First-principles data

Calculations on a substitutional magnesium impurity at the neodymium site in double perovskite Sr2NdTaO6 with hybrid DFT (HSE06) (remark: 4f levels left out) yield a transition level above valence band (+1/-1) of 0.91 eV and a transition level below conduction band (+1/-1) of 4.36 eV.

Calculations on a dilute As solute in TiCoSi (Pnma) with DFT (r2SCAN) (remark: it replaces Si; with a chemical potential of -1.37 eV for the replaced atom) yield a heat of solution from its element of -1.45 eV.

Calculations on a dilute As solute in CaMnBi2 (P4/nmm) with r2SCAN+rVV10 (remark: it replaces Bi) yield a heat of solution at saturation of 0.35 eV and a change of volume of -10.8 Å³ per solute atom.

With r2SCAN with HSE06 band edges, we obtain for a hydrogen interstitial in Sr2LaGaO5 (Fmmm) (at the defect's most favorable μ limit) a formation energy with Fermi level in mid gap of 0.66 eV.